Simulation summary

| Formula | Symmetry | Case | Method | Remark | Result |
|---|---|---|---|---|---|
| WSi2 | I4/mmm, tetragonal | free-standing 0.39 nm thick (001) film, 3-atomic-layer slab, Si-terminated on both sides, unrelaxed spacing of 1.29 Å to the subsurface W layer | RPBE on rescaled r²SCAN geometries | a lower magnetic state may have been missed | density of states at the Fermi level 0.995 states/(eV atom) |
| CoSi2 | Fm-3m, cubic | free-standing 0.71 nm thick (100) film, 5 atomic layers, Si-terminated on both sides, ordered N adlayer of 7.1 atoms/nm² on the top surface | r2SCAN | - | density of states at the Fermi level (per atom of the conductor) 0.309 states/(eV atom) |
| Co | Fm-3m | free-standing 0.59 nm diameter [100] nanowire, 9 atoms per repeat | RPBE on rescaled PBEsol geometries | - | density of states at the Fermi level 1.63 states/(eV atom) |
| Ir | Fm-3m, cubic | free-standing 1.16 nm thick (100) film, number of atomic layers N = 6 | PBEsol on rescaled r²SCAN geometries | - | density of states at the Fermi level 1.00 states/(eV atom) |
| NiAl | Pm-3m | free-standing 0.4 nm thick (110) film, 2 atomic layers | r2SCAN | - | density of states at the Fermi level 0.724 states/(eV atom) |
| CoAl | Pm-3m, cubic | randomly placed Co vacancies, 11.8 defects per 100 lattice sites, i.e. 24% of the Co sublattice | LDA on PBEsol geometries | - | density of states at the Fermi level 0.42 states/(eV atom) |
| Cu | Fm-3m, cubic | free-standing 1.14 nm thick (110) film, number of atomic layers N = 9 | PBEsol on rescaled r²SCAN geometries | - | density of states at the Fermi level 0.279 states/(eV atom) |
| Cr3Si | Pm-3n, cubic | randomly placed Si vacancies, 6.2 defects per 100 lattice sites, i.e. 25% of the Si sublattice | LDA on PBEsol geometries | - | density of states at the Fermi level 0.65 states/(eV atom) |
| CuAl2 | I4/mcm, tetragonal | free-standing 1.91 nm diameter [001] nanowire, wire stoichiometry Al64Cu32, 96 atoms in the 1D unit cell | PBEsol on rescaled r²SCAN geometries | - | density of states at the Fermi level 0.389 states/(eV atom) |
| NiSi | Pnma | randomly placed interstitial C atoms, 3.1 per 100 lattice sites, begun on the site that a DFT search chose | PBEsol | the interstitials may not be on their most stable site | density of states at the Fermi level 0.30 states/(eV atom) |
| TiSi2 | Cmcm, orthorhombic | randomly placed Ti atoms on Si sites, 6.1 defects per 100 lattice sites, i.e. 9% of the Si sublattice | r²SCAN on PBEsol geometries | - | density of states at the Fermi level 0.36 states/(eV atom) |
| Ag | Fm-3m, cubic | free-standing 0.71 nm thick (111) film, number of atomic layers N = 3 | PBEsol on rescaled r²SCAN geometries | - | density of states at the Fermi level 0.291 states/(eV atom) |